Simulation summary

SiB4O8 (C2) (temperature: 900) was studied in Boltzmann equation in r²SCAN, where its BTE-calculated mean phonon thermal conductivity κph at 900 K using the r²SCAN functional equals 12.82 W/(m K), its lowest principal lattice thermal conductivity at 900 K from the phonon Boltzmann equation with r2SCAN force constants equals 10.13 W/(m K), its lattice thermal conductivity anisotropy ratio κ_max/κ_min at 900 K (BTE, r2SCAN) equals 1.65, its r2SCAN BTE mode-averaged phonon linewidth normalized by frequency at 900 K equals 2.06 % and its r2SCAN BTE coherent share of κ_lat at 900 K equals 7.47 %.